First-principles data

DFT-HSE06 run on interstitial O near the interfaces of the Si(110)/SiO₂/HfO₂ stack, 4.1 Å into the amorphous HfO2 from interface 3, the second interface of SiO2 with HfO2, bonded to 2 Hf + 1 O at charge 0, bonded to 3 Hf at charge -2, Fermi level at the VBM of Si, against O2 molecules (remark: one site in one model; not checked against measurements) finished: E_f (q = 0) = 0.61 eV
DD-PBE0 run on interstitial Cl in amorphous In-Ga-Zn oxide (In:Ga:Zn = 1:2:1), at a site where it rests at charge -1 as a chloride ion, with Cl bonded to Zn at 2.30 Å, In at 2.82 Å, Fermi level at the conduction band minimum, against ½Cl2 (remark: a learned potential made the glass; not checked against measurements; one site in one model) finished: E_f (q = -1) = -0.55 eV
DFT-r2SCAN run on interstitial O near the interface of amorphous HfO2 on amorphous Al2O3, 1.5 Å into the amorphous Al2O3 from interface 1, bonded to 2 O at charge +2, bonded to 2 Al + 1 Hf at charge -2, Fermi level at the VBM of amorphous HfO2, against O2 molecules (remark: one site in one model; not converged with the cell's size; not checked against measurements) finished: E_f (q = -1) = 1.88 eV, E_f (q = -2) = 2.49 eV
RPBE//rev-vdW-DF2 run on Al(CH3)2 adsorbed on Al/Ni-terminated NiAl(110) precovered with 7.5 CH3 per nm², 0.94 nm² cell (remark: the same calculation in rev-vdW-DF2 missed its lab check on clean surfaces; the layer rearranges into a higher form than its reference, and a lower one may exist; an adsorbed state may be short-lived; the layer has a lower arrangement that the search missed) finished: ΔE_f (vs. Al(s), CH₄(g), H₂(g)) = 2.11 eV, adsorption energy difference from the bare surface (positive if weaker) = 1.29 eV
optB88-vdW//rev-vdW-DF2 run on atomic H adsorbed on Al-terminated Al3Ti(110) precovered with 17.1 Al per nm², 1.4 nm² cell (remark: the same calculation in rev-vdW-DF2 missed its lab check on clean surfaces) finished: formation energy with H₂(g) as the reference state = 0.05 eV, adsorption energy difference from the bare surface (positive if weaker) = 0.19 eV
HISS run on interstitial F in amorphous In-Zn-O with an In/Zn atomic ratio of 1/2, site where it relaxes to a fluoride ion in the -1 charge state, F coordinated to Zn (1.90 Å) and In (2.44 Å), Fermi level at the CBM, relative to ½F₂ (remark: a learned potential made the glass; not checked against measurements; one site in one model; includes a lasting rearrangement of the glass) finished: E_f (q = -1) = -3.89 eV
DFT-HSE06 run on near-interface H interstitial in SiO₂/Si(111), position 2.0 Å into a-SiO₂ from interface 1, 1 O nearest neighbours at charge +1, 1 Si nearest neighbours at charge -1, E_F at the top of the Si valence band, chemical potential set by H₂ molecules (remark: one site in one model; its rebonding leaves an atom further out short of a bond; the defect moves or rebonds away from this site; not checked against measurements) finished: E_f (q = 0) = 1.15 eV
HISS run on P vacancy point defect near the junction of InP(001) and In₀.₅Ga₀.₅As lattice-coherent with it in the plane, 8.2 Å into the InP from interface 1, at a site bonded to 4 In, Fermi level at the VBM of In0.5Ga0.5As, against black P (remark: one site in one model; not checked against measurements) finished: E_f (q = +1) = 2.64 eV, E_f (q = 0) = 3.54 eV, E_f (q = -1) = 4.27 eV